Calculated properties

hexagonal lanthanum(III) oxide (P-3m1, No. 164), Ge at the La position paired with Ge at the La position, charge +1, spin 1/2, about C1 symmetry, nucleus: O with 1 Ge at 1.87 Å and 5 La at 2.76 to 3.03 Å, 1.87 Å from the atom with the most spin | DD-PBE0 on HSE06 geometries (remark: this charge is never the stable one) | isotropic ¹⁷O hyperfine coupling a -48.0 MHz | axial ¹⁷O hyperfine coupling b (A∥ = a + 2b) -22.3 MHz | quadrupole coupling eQVzz/h of ¹⁷O -4.58 MHz | net spin on the atom (in its Voronoi cell) 0.137 electrons
[Hf(C2H5O2)(OH)5]²⁻(aq), octahedral, singlet, ligand bound by 1 alcohol O, protonated at alcohol O; ligand, in any protonation state: ethylene glycol | ωB97M-V/SMD//B3LYP-D4 with 12 explicit outer waters | total intrinsic atomic orbital charge on the outer waters -0.79 e
α-cristobalite SiO2(101) with 4.9 F per nm², ligand transfer F* + AlF(CH3)2 → CH3* + AlF2(CH3), which hands CH3 to a top Si atom (originally bonded to 3 O and 1 F), 1.63 nm² cell | transition-state theory on ωB97M-V//r2SCAN+rVV10 with a CCSD(T) cluster correction (remark: r2SCAN+rVV10 missed its lab check on barriers; a higher saddle may lie on the way) | log10 of the rate of crossing the barrier in s⁻¹ (from the gas at 1 Torr, per free site, 150 °C) -6.3 | log10 of the rate of crossing the barrier in s⁻¹ (from the gas at 1 Torr, per free site, 250 °C) -5.2 | log10 of the rate of crossing the barrier in s⁻¹ (from the gas at 1 Torr, per free site, 350 °C) -4.4 | log10 of the rate constant of crossing the barrier in s⁻¹ (from the adsorbed state, 150 °C) -0.7 | log10 of the rate constant of crossing the barrier in s⁻¹ (from the adsorbed state, 250 °C) 1.5 | log10 of the rate constant of crossing the barrier in s⁻¹ (from the adsorbed state, 350 °C) 3.0
V_O near the a-HfO2/1L-WS2 interface, a-HfO2 side, 4.3 Å from interface 2, site with 4 Hf nearest neighbors | TASK (remark: one site in one model; includes a wider rearrangement of the stack; not converged with the cell's size; a lower structure may be missing; the same calculation in HSE06 missed its lab check) | effective correlation energy U (charge +1) -0.79 eV